First-principles data

1. amorphous Ta2O5 with 4.7 OH/nm², reaction O-H* + RuO4 → O-RuO3(OH)*, slab cell with a surface area of 1.27 nm²: r²SCAN+rVV10 (remark: this method missed its lab check on barriers; a lower path may exist; one patch of a glass that a learned potential made; the slab has a lower form) activation energy from the adsorbed state 1.48 eV, ΔE_TS (vs. separated reactants) 0.72 eV